r²SCAN run on KBr2F11 in I4/mcm, no. 140 finished: size of the Br NMR quadrupolar coupling CQ = 93.6 MHz, highest ν_NQR(Br) = 46.8 MHz
r²SCAN+U run on Ra2YMoO6 in Immm, no. 71 finished: size of the Mo NMR quadrupolar coupling CQ = 7.26 MHz, highest ν_NQR(Mo) = 2.10 MHz
r²SCAN+U run on CaCrF4 in I4/mcm finished: size of the Cr NMR quadrupolar coupling CQ = 1.32 MHz, highest ν_NQR(Cr) = 0.753 MHz, electric field gradient Vzz at F = 4.63 ×10²¹ V/m², asymmetry parameter η of the F EFG tensor = 0.50
r²SCAN run on Ti5NbSb2 in P-4m2 finished: size of the Sb NMR quadrupolar coupling CQ = 9.28 MHz, highest ν_NQR(Sb) = 2.50 MHz
r²SCAN run on Ca2Ni2Zn in C2/c, no. 15 finished: size of the Ni NMR quadrupolar coupling CQ = 13.0 MHz, highest ν_NQR(Ni) = 6.85 MHz, electric field gradient Vzz at Zn = -5.37 ×10²¹ V/m², asymmetry parameter η of the Zn EFG tensor = 0.40, size of the Zn NMR quadrupolar coupling CQ = 15.8 MHz, highest ν_NQR(Zn) = 4.61 MHz
r²SCAN run on Ca2ZnGe3 in P63/mmc, no. 194 finished: size of the Zn NMR quadrupolar coupling CQ = 33.6 MHz, highest ν_NQR(Zn) = 10.1 MHz
r²SCAN run on BaSr2IrO5 in Immm finished: size of the Sr NMR quadrupolar coupling CQ = 28.6 MHz, highest ν_NQR(Sr) = 4.61 MHz
r²SCAN run on BaAlSn3 in Cmcm, no. 63 finished: size of the Al NMR quadrupolar coupling CQ = 2.16 MHz, highest ν_NQR(Al) = 0.630 MHz